DFT results

| Compound | Method | Remark | Result |
|---|---|---|---|
| one Pt atom on free-standing monolayer h-BN with a six-atom hole (one ring) whose 6 rim atoms each carry one H | RPBE on r2SCAN+rVV10 geometries | not checked against measurements; a trap on the path costs more to leave; the highest hop lies on one face, not in the crossing | Eb for penetration through the sheet, from the landing site 0.55 eV |
| isolated Re atom on a suspended pristine 1H-TaS2 monolayer | RPBE on rev-vdW-DF2 geometries | not checked against measurements | Eb for penetration through the sheet, from the landing site 2.82 eV |
| one Mo atom on free-standing monolayer InSe with one Se vacancy in the upper face | HSE06+rVV10 on r2SCAN+rVV10 geometries | not checked against measurements; a trap on the path costs more to leave; from below, a trap on the path costs more to leave; the highest hop lies on one face, not in the crossing; leaving the opening costs more | through-layer migration barrier for an atom landing on the upper face, relative to its landing site 1.16 eV; Ea for penetration of the sheet from below, from the landing site 0.14 eV |
| one Zn atom on suspended single-layer 1T-SnS2 with a closest-spaced pair of V_S, one per face | HSE06+rVV10 on r2SCAN+rVV10 geometries | not checked against measurements | Eb for penetration through the sheet, from the landing site 0.51 eV |
| one Co atom on a perfect GaSe monolayer without a substrate | RPBE on r2SCAN+rVV10 geometries | not checked against measurements; a trap on the path costs more to leave | Eb for penetration through the sheet, from the landing site 0.02 eV |
| isolated Bi atom on a suspended pristine 1H-WS2 monolayer | HSE06+rVV10 on r2SCAN+rVV10 geometries | not checked against measurements; assumes that the spin changes freely | Eb for penetration through the sheet, from the landing site 8.51 eV |
| one In atom on free-standing monolayer 1T-HfS2 with two S vacancies, one in each face and as close as they can be | r2SCAN+rVV10 | not checked against measurements; assumes that the spin changes freely | Eb for penetration through the sheet, from the landing site 1.54 eV |
| Sb adatom on suspended graphene with a double vacancy in which 4 of the edge carbons are substituted by N | HSE06+rVV10 on r2SCAN+rVV10 geometries | not checked against measurements | Eb for penetration through the sheet, from the landing site 3.53 eV |